First-principles data

LDA gives Pd4S (P-42_1c) a length of lattice vector a of 5.069 angstrom, a c of 5.495 angstrom, a ρ of 10.77 g/cm3, an average nearest-neighbor distance of 2.328 angstrom and a shortest interatomic distance d_min of 2.328 angstrom. Measurements on it find a = 5.115, c = 5.59 Å (tetragonal, Pd4Se type) and a density of 10.27 g/cm³ (single crystal, 298 K).

PBEsol predicts that TaN (P-3m1) has a mean density of states in a window of roughly ±0.4 eV centred on EF of 0.259 states/eV per atom.